Simulation summary

Crystal & System & Theory & Remark & Result \\
\hline
hydroxylated α-cristobalite SiO$_{2}$(101) (single silanols, 4.9 OH/nm²) & C atom (in C9H27N3Sn; bonded to 3 H and N; one of 6 alike) of reacted Sn(iPr)(NMe2)3 (turned into C9H27N3Sn (with H2 from the slab, on O)), at a coverage of 0.61/nm² & HSE06 ΔSCF on r2SCAN+rVV10 geometries & not checked against measurements; other products may be lower & core-level C 1s binding-energy shift (relative to C bonded to 3 H and N in gaseous Sn(iPr)(NMe2)3) 0.99 eV \\
surface-hydroxylated m-HfO$_{2}$(-111) (2.3 OH_t and 2.3 OH_br per nm²) & C atom (in C8H19HfO3; bonded to 3 H and C; one of 6 alike) of the adsorbed product of the step O-Hf(OtBu)3* + H2O → O-Hf(OH)(OtBu)2* + tBuOH (earlier: Hf(OtBu)4 binds at O-H and loses OtBu as tBuOH), at a coverage of 0.76/nm² & HSE06 ΔSCF on r2SCAN+rVV10 geometries & not checked against measurements; the product may have lower forms & core-level C 1s binding-energy shift (relative to C bonded to 3 H and C in gaseous Hf(OtBu)4) 0.30 eV \\
α-Al$_{2}$O$_{3}$ (0001) (hydroxylated, bridging OH: 15.3 nm⁻²) & C atom (in C7H11NZr; bonded to H, 2 C and Zr; one of 5 alike) of the adsorbed product of the step O-H* + O-Zr(C5H5)(NMe2)2* → (O)2Zr(C5H5)(NMe2)* + HNMe2 (earlier: ZrCp(NMe2)3 binds at O-H and loses NMe2 as HNMe2), at a coverage of 0.73/nm² & r2SCAN ΔSCF on r2SCAN+rVV10 geometries & not checked against measurements; the product may have lower forms & ΔE$_{B}$(C 1s) relative to C(H, 2 C, Zr) in gaseous ZrCp(NMe2)3 -1.37 eV; initial-state part of the C 1s shift (relative to C bonded to H, 2 C and Zr in gaseous ZrCp(NMe2)3) -0.54 eV; final-state (screening) part of the C 1s shift (relative to C bonded to H, 2 C and Zr in gaseous ZrCp(NMe2)3) -0.83 eV \\
Si(111)-2×2 with adatoms plus rest atoms, clean & C atom (in C2H4O2; bonded to 2 O and C, and to Si of the surface) of reacted acetic acid (inserted into a surface Si-Si bond), at a coverage of 0.65/nm² & HSE06 ΔSCF on r2SCAN+rVV10 geometries & not checked against measurements; the real surface's full reconstruction is left out; other products may be lower & C 1s core-level shift with respect to C bound to 2 O and another C in gaseous AcOH -3.71 eV \\
β-Si3N4(0001) with 6.0 OH and 6.0 NH per nm² & C atom (in C2H5Zn; bonded to 3 H and C) of the adsorbed product of the step O-H* + ZnEt2 → O-ZnEt* + C2H6, coverage 0.67 per nm² & PBEsol ΔSCF on r2SCAN+rVV10 geometries & not checked against measurements; the surface is metastable, as it has a lower form; the product may have lower forms & ΔBE(C 1s) relative to the C bonded to 3 H and C in gaseous diethylzinc -0.36 eV \\
0.25 ML O(hcp)/Ru(0001)-(2×2) & C atom (bonded to H and C, and to 2 Ru of the surface; one of 2 alike) of intact adsorbed C2H2, at a coverage of 0.99/nm² & r2SCAN ΔSCF on r2SCAN+rVV10 geometries & not checked against measurements & C 1s core-level shift relative to C bonded to H and C in gas-phase C$_{2}$H$_{2}$ (adsorbate-free surface's work function added) -2.76 eV; initial-state part of the C 1s shift (relative to C bonded to H and C in gaseous C2H2, after adding the adsorbate-free surface's work function) 1.59 eV; final-state (screening) part of the C 1s shift (relative to C bonded to H and C in gaseous C2H2, after adding the adsorbate-free surface's work function) -4.35 eV \\
hydroxylated monoclinic ZrO$_{2}$(-111) surface (4.5 bridging OH/nm²) & C atom (bonded to 3 H and O) of intact adsorbed SiMe3(OMe), at a coverage of 0.75/nm² & PBEsol ΔSCF on r2SCAN+rVV10 geometries & not checked against measurements; a bond of the surface opens & C 1s XPS binding-energy shift relative to C bonded to 3 H and O in gas-phase trimethylmethoxysilane -1.00 eV \\